[PBEsol] Si(110) with a full monolayer of H in on-top sites, band of the Si-H stretch of SiH bonded to three Si (3 modes per cell) at the reacting site before the step Si-H* + SiMe3(NMe2) → Si-SiMe3* + HNMe2, 1.3 nm² cell (remark: not checked against measurements; rough, from few k-points): IIR per cell (in-plane, x + y) = 190 km/mol
[PBEsol] amorphous SiO2 surface with 4.1 OH groups per nm², band of the O-H stretch of weakly hydrogen-bonded OH bonded to Si (one mode per cell) at the reacting site before the step O-H* + O-Hf(NEtMe)3* → (O)2Hf(NEtMe)2* + HNEtMe (earlier: Hf(NEtMe)4 binds at O-H and loses NEtMe as HNEtMe), 1.5 nm² cell (remark: not checked against measurements; one small patch, and a learned potential made the glass; rough, from few k-points): IIR per cell (in-plane, x + y) = 320 km/mol